Calculated properties

We ran r2SCAN meta-GGA on BaZrWO6 (P-31c) and found that its elastic constant (C11) is 208 GPa, its elastic constant (C12) is 116 GPa, its elastic constant (C13) is 50.2 GPa, its elastic constant (C33) is 88.8 GPa, its elastic constant (C44) is 30.9 GPa and its elastic constant (C15) is 16.0 GPa.